{"compound": "[CoCl2(H2O)4]+ in aqueous media", "system": "octahedral, S = 0", "method": "B3LYP-D4/C-PCM with 12 explicit outer waters", "mean length of the Co–Cl bonds [angstrom]": 2.277, "average Co–O distance to the coordinated water molecules [angstrom]": 1.933, "number of hydrogen bonds donated to outer-sphere water molecules": 8, "count of accepted hydrogen bonds from outer-sphere water": 1}
{"compound": "aqueous [CoCl4]²⁻ ion", "system": "tetrahedral, quartet", "method": "B3LYP-D4/C-PCM with 12 explicit outer waters", "mean length of the Co–Cl bonds [angstrom]": 2.319, "number of hydrogen bonds donated to outer-sphere water molecules": 0.00, "count of accepted hydrogen bonds from outer-sphere water": 9}